DFT results

Q: What does DFT-HSE06 give for IrNi5 (P-62m) (+1.5% biaxial strain in the (0001) plane)?
A: The total magnetic moment per atom is 0.80 Bohr magnetons per atom.

Task: estimate the DFT-r2SCAN result for Y2Nb3FeGe4 (C222).
Answer: mean density of states in a window of roughly ±0.2 eV centred on E_F 0.386 states/eV per atom, DOS spin polarization near E_F 32.19 % and largest local magnetic moment (spin contribution) 2.830 μ_B

Task: estimate the DFT-HSE06 result for Nb5MnAu4 (P4/mmm).
Answer: mean density of states in a window of roughly ±0.2 eV centred on E_F 0.566 states/eV per atom

Task: estimate the WC result for MgCd3Zn2Te6 (P3m1, No. 156).
Answer: atomic volume 31.8 Å³ per atom